Calculated properties

1. tetragonal MoHfO4 (I4_1/amd): PET-OMat-S (machine-learned potential) elastic tensor component C44 99.32 GPa, Poisson's ratio (Voigt–Reuss–Hill average) 0.276, polycrystalline P-wave velocity 7.070 km s⁻¹, v_t (polycrystal) 3.931 km s⁻¹, Debye temperature (elastic) 592.1 K
2. orthorhombic Ga4RuFe3In4 (Imm2): PBEsol+DMFT long-time d-shell moment in the paramagnet (maximum over sites) 0.963 μB, largest instantaneous d-shell magnetic moment 1.921 μB, quasi-particle mass in units of the bare band mass 2.330
3. hexagonal NbC (P6_3/mmc), substitutional Ta impurity at the Nb site (site 1 of 2), 1 of 24 replaced: optPBE-vdW density of states within about 0.4 eV of the Fermi energy 0.391 states/eV per atom
4. orthorhombic TiBaO3 (C222_1), substitutional Cs impurity at the Ba site (site 1 of 2), 1 of 6 replaced: AM05 total spin moment m_s of the cell 0.998 μB, maximum local spin moment 0.548 μB
5. monoclinic Sb2SSeTe (Cm), freestanding sheet, 1L: r²SCAN+D3(BJ) (remark: doubtful) ionisation energy 5.62 eV
6. trigonal SbTe (P-3m1), substitutional Sc impurity at the Sb site (site 1 of 3), 1 of 18 replaced: MN15 calculated widest DOS gap near the Fermi level E_F 1.144 eV, calculated HOMO-LUMO energy gap ΔE_HL 1.144 eV
7. delafossite CuLaO2 (R-3m), substitutional Rh impurity at the Cu site, 1 of 8 replaced: BLYP total spin moment m_s of the cell 2 μB, maximum local spin moment 1.460 μB
8. orthorhombic TaLaO4 (Cmc2_1), substitutional Ba impurity at the La site, 1 of 4 replaced: DD-r²SCANH calculated widest DOS gap near the Fermi level E_F 3.414 eV, calculated HOMO-LUMO energy gap ΔE_HL 2.170 eV, total spin moment m_s of the cell 1 μB, maximum local spin moment 0.672 μB
9. Sc2PTe2, substitutional Cl impurity at the Te site in a sheet, 12.5% Cl doping: SG4 work function φ 5.36 eV
10. tetragonal GeSe2 (I-42d), substitutional W impurity at the Ge site, 1 of 10 replaced: GW (G0W0@r²SCAN) (remark: doubtful) calculated widest DOS gap near the Fermi level E_F 1.246 eV; vs lab value: undoped GeSe2 (amorphous): optical gap = 2.18 eV (298 K, Tauc gap)
11. trigonal CuCo (P3m1), substitutional Fe impurity at the Co site (site 4 of 4), 25% Fe doping: HISS (remark: doubtful: the run may have ended in a false, metastable or unconverged electronic or spin state) density of states within about 0.4 eV of the Fermi energy 0.300 states/eV per atom, spin polarization around the Fermi energy -33.01 %, total spin moment m_s of the cell 8.77 μB, maximum local spin moment 3.253 μB
12. orthorhombic MnInScSe3 (Cmcm), (110) surface plane, 3.7 Å thick film: HISS (remark: not the ground state) maximum local spin moment 4.347 μB
13. TlHfS2F (P21/m): HSE06 lattice constant a 7.996 Å, unit-cell parameter b 3.694 Å, length of lattice vector c 8.631 Å, volumetric mass density 6.345 g cm⁻³, mean nearest-neighbour (NN) spacing 2.396 Å, conventional-cell β 106.9 °
14. cubic Li2O (Fm-3m), (110) surface plane, 14.6 Å thick film: vdW-DF3-opt1 calculated min. direct gap 3.512 eV
15. rhombohedral PuO (R-3m): GGA-PBEsol maximum local spin moment 4.220 μB
16. rhombohedral Ti2Ta5C7 (R-3m), substitutional Si impurity at the C site (site 1 of 4), 4.76% Si doping: LDA density of states within about 0.4 eV of the Fermi energy 0.310 states/eV per atom